Calculated properties

Task: estimate the SevenNet-0 (machine-learned potential) result for cubic perovskite SrHfO₃ (optimization started from an orthorhombic Pmmm cell).
Answer: ΔEf -3.40 eV/atom
Measurements on SrHfO3 (monoclinic) find a formation enthalpy of -1827 kJ/mol.

Task: estimate the HSE06 result for Ga₃Al₂P₄Sb [Imm2, orthorhombic] (biaxially strained by +1.5% in the (001) plane).
Answer: distance from gallium to the furthest atom in its first coordination sphere 2.588 Å and lattice strain Δd/d0 of the (001) planes -1.373 %

Task: estimate the PET-MAD-S 1.6+D3(BJ) (machine-learned potential) result for Bi₂Te₂ICl [P3m1, trigonal].
Answer: bulk modulus B 22 GPa

Task: estimate the TM result for Zn2BiI [P4/mmm].
Answer: average volume per atom 24.7 Å3/atom

Q: What does HLE17 give for Hf₂Ir₂Co₂InGa [P4̄m2, tetragonal] (P4̄m2 ordering, 67% unlike pairs)?
A: The average DOS within approximately ±0.4 eV of the Fermi level is 0.686 states/eV per atom.

Q: What does MVS give for zircon GdVO₄ (under uniaxial strain of -2.4% in the [001] direction)?
A: The net magnetization is 1.17 μB/atom.

Task: estimate the sX-LDA result for FrRb₂TaTe₄ [P4̄2m, tetragonal] (P222 ordering, 67% unlike pairs).
Answer: calculated energy gap 1.70 eV

Q: What does r2SCAN give for HfWO₅ [C2/m, monoclinic] (Cm ordering, 71% unlike pairs)?
A: The ΔEf is -2.91 eV/atom.

Q: What does HSE06 give for W4Ni3 [P6/mmm]?
A: The average DOS within approximately ±0.2 eV of the Fermi level is 0.707 states/eV per atom, the second-order elastic constant C11 is 284.8 GPa, the second-order elastic constant C12 is 458.5 GPa, the second-order elastic constant C13 is 155.6 GPa, the second-order elastic constant C33 is 606.3 GPa and the second-order elastic constant C44 is 99.41 GPa.

Q: What does PBEsol give for ZrCr₃Al₂C₂ [P3m1, trigonal]?
A: The average DOS within approximately ±0.2 eV of the Fermi level is 0.658 states/eV per atom, the modulus of rigidity (Hill average) is 120.9 GPa, the E_VRH is 294.1 GPa, the second-order elastic constant C11 is 323.4 GPa, the second-order elastic constant C12 is 80.32 GPa and the second-order elastic constant C13 is 109.3 GPa.

Task: estimate the PET-OMat-S (machine-learned potential) result for ZrVN₂ [P3m1, trigonal] (remark: without LO-TO splitting).
Answer: maximum zone-center phonon frequency (no LO-TO splitting) 546 1/cm

Task: estimate the vdW-DF-cx result for SrMgSi4 [P6/mmm].
Answer: average DOS within approximately ±0.2 eV of the Fermi level 0.445 states/eV per atom

Q: What does PBEsol+DMFT give for CoS [P4₂/mmc, tetragonal]?
A: The max. long-lived d moment (PM state) is 0.576 Bohr magnetons, the largest instantaneous d-shell magnetic moment is 1.490 Bohr magnetons and the m*/m_band is 2.163.

Task: estimate the r2SCAN result for BaCa₅ZrO₈ [Immm, orthorhombic] (lattice fixed to that of BaSr₅ZrO₈) (remark: doubtful).
Answer: hole effective mass mh* harmonically averaged over directions 1.206 mₑ

Task: estimate the PET-MAD-S 1.6+D3(BJ) (machine-learned potential) result for CsLaCdSe₃ [Cmcm, orthorhombic].
Answer: average volume per atom 33.3 Å3/atom

Task: estimate the MS-B86bl result for TlCoCl₃ [P6₃/mmc, hexagonal] (udud magnetic order).
Answer: net magnetization 0.00 μB/atom